Computed values

We ran DFT (PBEsol) on the (010) surface of SrV2O6 in C2/m (7.3 Å film) and found that its surface energy is 0.52 J m-2. We ran WC on the (10-11) surface of SrRu2O6 in P63/mcm (4.1 Å film) (remark: doubtful: it includes the strain energy of another functional's geometry) and found that its surface energy is 0.90 J m-2.